Calculated properties

According to PBEsol+D3(BJ), the aluminum gallium sulfide Al$_2$GaS$_3$ in C2/m has an electron effective mass of 0.73 electron masses.
According to HSE06, the sodium gallium selenide NaGaSe$_2$ in I-42d has an electron effective mass of 0.23 electron masses.
According to OFR2, Sr2Ta2O7 in C2/m has an electron effective mass of 0.55 electron masses.
According to mBEEF, AsCdCs$_2$K$_2$P in R3m has an electron effective mass of 0.33 electron masses.